DFT results

According to HSE06 on r2SCAN geometries, an In atom (with a share of the trapped electrons; neighbours O at 2.19, 2.20, 2.23 and 2.25 Å; nearest metal In at 2.89 Å; 4.91 Å from the defect) at interstitial H (charge -1; as a hydroxyl; nearest metals Ga at 2.4 Å, Ga at 2.7 Å, In at 2.7 Å, Ga at 2.8 Å and Ga at 3.1 Å) in amorphous indium gallium zinc oxide with an atomic ratio of In:Ga:Zn = 2:1:1 (remark: such values missed their lab check, which had only other elements; a learned potential made the glass; the structure isn't a minimum in HSE06; it may ionize in a larger cell; metals trap two of the electrons, and in HSE06 such forms are almost never as stable as charge +1) has a quadrupole coupling C_Q of ¹¹⁵In of -240 MHz and a field-gradient asymmetry η of 0.86.